DFT results

HISS gives Zr2Al (No. 140) (on the lattice of Zr2Si) (remark: without LO-TO splitting) a highest-frequency Γ mode without LO–TO splitting of 411 1/cm.